First-principles data

monoclinic Na2NiO3 (sodium nickel oxide) (space group C2/m, no. 12) was studied in RPBE (remark: relaxed again to a volume 10% larger than its try's), where its adsorption energy of O by RPBE equals 2.24 eV, its adsorption energy of Cl by RPBE equals -0.12 eV and its adsorption energy of O less that of Cl by RPBE equals 2.36 eV.

Within r2SCAN, orthorhombic Ca3Al2Si2 (calcium aluminum silicide) (space group Immm, no. 71) is found to have a mean energy of a set of vacancies of 1.74 eV.

tetragonal ScInS3 (scandium indium sulfide) (space group I41/amd, no. 141) was studied in r²SCAN+rVV10, where its hole self-trapping energy equals 0.31 eV and its depth of the self-trapped hole's level equals 1.10 eV.

The (30-1) surface of AlHf6N3 (space group P21/m) was studied in r2SCAN, where its surface energy equals 1.8 J/m².